Computed values

HSE06 gives a substitutional Ca impurity at the Pb site (CaPb) in rock-salt PbS (remark: this method missed its lab check) a stable dopant charge state q (the only one) of 0.00 e. HSE06 predicts that a substitutional Be impurity at the Pb site (BePb) in rock-salt PbSe (remark: this method missed its lab check) has a stable dopant charge state q (the only one) of 0.00 e.